Calculations on zinc blende ZnO co-doped with 4.17% Na and 4.17% Ga on the cation sites (zero external stress, random alloy modelled by one Zn44Na2Ga2O48 SQS) with r²SCAN (remark: the same calculation in HSE06 missed its lab check) yield a calculated band gap (counting any defect levels) of 0.87 eV.

With r2SCAN+rVV10, we obtain for a free-standing (001) film of 2 cation layers cut from antipolar orthorhombic (Pbca) HfO2 (indexed on a 10.0 × 5.2 × 5.0 Å cell, bare) (remark: not checked against measurements; the film left that phase as it relaxed, and what it became depends on the search; the k-mesh can miss a band edge) a calculated band gap (counting any surface states) of 5.45 eV.

With GGA-PBEsol, we obtain for (Ca, Si) co-doped layered hexagonal AlN with 16.7% Ca and 16.7% Si on the cation sites, layers held flat (film constrained in plane to the (0001) net of the wurtzite phase, equibiaxial strain -1%, alloy modeled by one Al32Ca8Si8N48 SQS) (remark: the same calculation in HSE06 missed its lab check) a calculated band gap (counting any defect levels) of 2.02 eV.

Calculations on (Ca, Ge) co-doped layered hexagonal AlN with 16.7% Ca and 16.7% Ge on the cation sites, layers held flat (zero external stress, random alloy modelled by one Al32Ca8Ge8N48 SQS) with LDA (remark: the same calculation in HSE06 missed its lab check) yield a calculated band gap (counting any defect levels) of 1.27 eV.

Calculations on Y-substituted polar orthorhombic ZrO2 with Y on 12.5% of cation sites and 3.12% of the O sites vacant to compensate it (in-plane cell vectors of the polar phase's (001) plane scaled by +2% biaxial strain, own orientation of lowest energy, one special quasi-random Zr28Y4O62 cell) with r²SCAN (remark: not checked against measurements) yield a calculated band gap (counting any defect levels) of 3.95 eV.

With HSE06 on r2SCAN+rVV10 geometries, we obtain for HfO2 (polar orthorhombic, No. 29) doped with Gd on 6.25% of cation sites and F on 3.12% of anion sites (σ = 0, one Hf30Gd2O62F2 SQS supercell, coherent polarization reversal with polar/spacer layer exchange) (remark: another path to the same state is lower; 4f levels left out) a calculated band gap (at the transition state) of 6.68 eV.

With HSE06 on r2SCAN+rVV10 geometries, we obtain for germanium and cerium co-doped ZrO2, antipolar orthorhombic phase (Pbca), at 6.25% and 6.25% of cation sites, respectively (zero external stress, random alloy modelled by one Zr28Ge2Ce2O64 SQS) (remark: not checked against measurements) a calculated band gap (counting any defect levels) of 3.83 eV.

Calculations on anatase TiO2 co-doped with 1 Gd on Ti and 1 F on O sites per 16 formula units (configuration: lowest-energy found, stress: none, space group: Pm) with HSE06 on r2SCAN+rVV10 geometries (remark: not checked against measurements; functionals give different space groups; 4f levels left out) yield a calculated band gap of 3.70 eV.